At the r²SCAN level, tetragonal FeRhAu$_{2}$ [P4mm] shows an average QTAIM atomic volume of Fe of 10.2 Å3, an average QTAIM atomic volume of Rh of 15.8 Å3 and an average QTAIM atomic volume of Au of 18.0 Å3.
According to r²SCAN+rVV10, YIn2Bi [P4/mmm] has an unscreened plasma frequency of 6.73 eV, an rms band velocity at the Fermi level of 10.4 ×10⁵ m/s, a product of electrical resistivity ρ and carrier mean free path λ of 11.9 ×10⁻¹⁶ Ω m², a minimum plasma frequency of 6.51 eV, a maximum plasma frequency of 7.16 eV and an electrical resistivity times electron mean free path (ρ·λ) for transport along the best axis of 11.0 ×10⁻¹⁶ Ω m².
At the r²SCAN+rVV10 level, rhombohedral SrLaSeS [R3m] shows a shear modulus of 37.5 GPa, a Young's modulus (Y) of 94.2 GPa, a Poisson's ratio of 0.26, a D$_{calc}$ of 5.10 g/cc, a bulk modulus of 64.5 GPa and a Ranganathan–Ostoja-Starzewski anisotropy index of 1.5.
According to r²SCAN, monoclinic AcIrF$_{7}$ [P2$_{1}$] has a number of 6d electrons per actinium atom in filled states of 0.8, an occupied Ac 6d band centre relative to the VBM of -4.66 eV, a number of 5f electrons per actinium atom in filled states of 0.4, an occupied Ac 5f band centre relative to the VBM of -4.10 eV, a number of 5d electrons per iridium atom in filled states of 6.4 and an occupied Ir 5d band centre relative to the VBM of -3.18 eV.
At the HSE level, orthorhombic BaAg$_{2}$CrS$_{4}$ [I222] shows a theoretical minimum direct band gap of 0.70 eV.
At the r²SCAN level, tetragonal LaZn$_{4}$ [I4/mmm] shows an electric field gradient V$_{zz}$ at La of 7.66 ×10²¹ V/m², an electric field gradient asymmetry η at the lanthanum nucleus of 0.00, a La quadrupolar coupling constant C$_{Q}$ (absolute value) of 38.2 MHz and a highest La NQR frequency of 8.18 MHz.
According to r²SCAN, YNiP2 [P4/nmm] has a d$_{NN}$(Ni–P) of 2.24 angstrom, a P–P nearest-neighbor distance of 2.64 angstrom and a d$_{NN}$(Y–P) of 2.89 angstrom.
At the r²SCAN+U shifted to the HSE06 gap level, Li2FeF5 [Cmcm] shows a photon energy at which the direct absorption coefficient reaches 1 μm⁻¹ of 5.28 eV, a theoretical absorption edge offset above E$_{g}$ of 0.19 eV, a photon energy at which the direct absorption coefficient reaches 10 μm⁻¹ of 5.98 eV, an α at 589 nm (direct transitions only) of 0.00 per μm and a maximum theoretical PV efficiency for a 0.5-micrometer-thick absorber (direct absorption only) of 0.0 %.